Computed values

| Formula | Space group | Theory | Result |
|---|---|---|---|
| Na₂MnTiF₈ | Cmmm, #65 | r2SCAN+U | first-neighbor distance r(Ti–F) 1.86 Å; first-neighbor distance r(Mn–F) 1.94 Å; first-neighbor distance r(Na–F) 2.21 Å |
| YMgNi₂Ga₂ | P3̄m1, #164 | r2SCAN meta-GGA | first-neighbor distance r(Ni–Ga) 2.41 Å; first-neighbor distance r(Mg–Ni) 2.68 Å; first-neighbor distance r(Y–Ga) 3.08 Å |
| Ba₄Bi₃ScO₁₂ | Im3̄m, #229 | r2SCAN meta-GGA | first-neighbor distance r(Sc–O) 2.12 Å; first-neighbor distance r(Bi–O) 2.14 Å; first-neighbor distance r(Ba–O) 3.03 Å |
| PaICl₆ | P1̄, #2 | r2SCAN+rVV10 | first-neighbor distance r(Pa–Cl) 2.50 Å; first-neighbor distance r(I–Cl) 2.56 Å |
| ThBeSn | P6₃/mmc, #194 | r2SCAN meta-GGA | first-neighbor distance r(Be–Sn) 2.43 Å; first-neighbor distance r(Th–Be) 3.28 Å |
| BiMg₂O₂(AsO₄) | Cmcm, #63 | r2SCAN meta-GGA | first-neighbor distance r(As–O) 1.66 Å; first-neighbor distance r(Mg–O) 1.95 Å; first-neighbor distance r(Bi–O) 2.22 Å |
| NiAgSb₂ | P3̄m1, #164 | r2SCAN meta-GGA | first-neighbor distance r(Ni–Sb) 2.62 Å; first-neighbor distance r(Ni–Ag) 2.78 Å |
| Zr₂Mn₃Ge | C2/m, #12 | r2SCAN meta-GGA | smallest manganese–manganese separation d_min 2.55 Å; first-neighbor distance r(Mn–Ge) 2.61 Å; first-neighbor distance r(Zr–Mn) 3.01 Å |